{"formula": "β-N4Si3", "sg": "P63/m, No. 176", "case": "Os_Si center, charge +2, spin 1, about Cs symmetry, nucleus: Os with 4 N at 1.81 to 1.89 Å, part of the defect and with the most spin", "xc": "DD-PBE0 on HSE06 geometries", "remark": "transition-metal guests' couplings missed their lab check; the ground state is unsure; much of the isotropic part may be the PAW potential's error; the PAW potential made test molecules' isotropic parts too large; the orbital term is left out, and may be large; the isotropic part lacks core polarization", "isotropic ¹⁸⁹Os hyperfine coupling a [MHz]": -267}
{"formula": "hexagonal La2O3", "case": "Si_La–Y_La center, charge 0, spin 1/2, about Cs symmetry, nucleus: La with 7 O at 2.35 to 2.75 Å, 6.64 Å from the atom with the most spin, mean of 2 alike", "xc": "DD-PBE0 on HSE06 geometries", "remark": "this charge is never the stable one; the isotropic part lacks core polarization", "isotropic ¹³⁹La hyperfine coupling a [MHz]": 13.7, "axial ¹³⁹La hyperfine coupling b (A∥ = a + 2b) [MHz]": -0.23}